First-principles data

Ag [Fm-3m], (111) surface, 7.2 Å film
functional: DFT (PBEsol)
work function φ: 4.7 eV
experiment: work function 4.46 eV (single crystal, (111) face)

NiCoSi4, thin (11-20)-oriented layer, about 9 Å thick ({110} on the underlying cubic axes), with Pt for the outermost Co
functional: r2SCAN meta-GGA
work function φ: 4.9 eV

Mo2TiWTe8 [#8], neutral native W interstitial, 24-atom cell
functional: optB88-vdW
density of electronic states g(E) within roughly 0.4 eV on either side of the Fermi level: 0.262 states/eV per atom

Al3AsSb2 [#156], Ge substitutional on Sb (site 2 of 2), 12.5% Ge
functional: DFT (PBEsol)
a-axis lattice constant: 4.197 Å
unit cell dimension c: 10.41 Å
mean distance between the dopant and its 4 nearest neighbours: 2.459 Å
per-atom volume change ΔV/V0: -1.912 %

Zr3Ti2HfN4 [#8]
functional: PW91
density of electronic states g(E) within roughly 0.4 eV on either side of the Fermi level: 0.591 states/eV per atom
ΔH_mix relative to Hf3Zr3N4 (Cm) and Ti3Zr3N4 (Cm): 12.78 meV atom⁻¹

cuprite Cu2O(111) surface, 9.9 Å film
functional: HSE06 hybrid DFT
computed direct band gap: 1.837 eV
experiment: bulk Cu2O (Pn-3m): band gap 2.2 eV (0 K)

CdH2O2 [#164], neutral Cd vacancy, 30-atom cell, from the pure elements
functional: SevenNet-0 (machine-learned potential)
remark: doubtful: it includes the strain energy of another functional's geometry
defect formation energy: 4.7 eV

ZrHfC2(100) surface [#129], 8.2 Å film
functional: DFT (PBEsol)
work function φ: 3.7 eV

Ga5AlN6 [#157]
functional: PET-MAD-S 1.6 (machine-learned potential)
volume: 11 Å^3/atom

InScO3 [#161]
functional: DFT (PBEsol)
bulk modulus: 176 GPa

SnGe3 [P1], neutral Ge-on-Sn antisite (next to 3 Ge and 1 Sn), 24-atom cell
functional: r2SCAN meta-GGA
average outward relaxation of the first-neighbor shell around the defect: -0.117 Å
maximum displacement of a host atom from its unrelaxed position: 0.142 Å

Al4CuNiW2 [#123], neutral Cu vacancy, 32-atom cell, from the pure elements
functional: SevenNet-0 (machine-learned potential)
defect formation energy: 0.6 eV

Zn5SSe2Te2(11-20) surface [#160], 6.2 Å film
functional: DFT-LDA
ionization potential (IP): 5.7 eV

AlCo [#164]
functional: DFT (PBEsol)
a-axis lattice constant: 2.663 Å
unit cell dimension c: 12.44 Å

TiPdSi2 [Pmn21], (100) surface, 7.8 Å film
functional: DFT (PBEsol)
work function φ: 4.5 eV

SnGe5 [#44]
functional: PBE+D3(BJ)
remark: doubtful: it includes the strain energy of another functional's geometry
E_f: 0.0 eV/atom

Al4P2AsSb(11-20) surface [#160], 4.1 Å film
functional: HSE06 hybrid DFT
computed E_gap: 2.7 eV

TeSe [#123]
functional: PET-OMat-S (machine-learned potential)
volume: 28 Å^3/atom

ZrTa2C3 [Immm], (001) surface, 9.6 Å film
functional: DFT (PBE)
surface energy σ: 3.7 J/m2

Si-II
functional: revTPSS
density of electronic states g(E) within roughly 0.4 eV on either side of the Fermi level: 0.388 states/eV per atom

half-Heusler NiDySb
functional: DFT (PBEsol)
total magnetic moment per atom: 1.6 μ_B/atom

β-Sn3N4 [P63/m]
functional: DFT (PBEsol)
ΘD (elastic): 303.7 K

CoNi2Si6 [Immm]
functional: DFT (PBEsol)
density of electronic states g(E) within roughly 0.4 eV on either side of the Fermi level: 0.170 states/eV per atom

MoWSeTe3 [#156]
functional: HSE06@PBE
computed widest gap in the density of states around EF: 1.084 eV
computed occupied-unoccupied gap: 1.084 eV